Calculated properties

| Compound | Space group | Case | Functional | Remark | PL FWHM (300 K, hole capture, initial charge +1) [eV] |
|---|---|---|---|---|---|
| AgZnVO₄ | I4̄ | Nd at the Ag position | r2SCAN with HSE06 band edges | further charges may be stable | 0.51 |